First-principles data

Rb$_2$K$_2$ZrPo$_4$ (space group P2$_1$2$_1$2$_1$, #19) / r2SCAN+rVV10 / ΔH$_f$ -1.03 eV per atom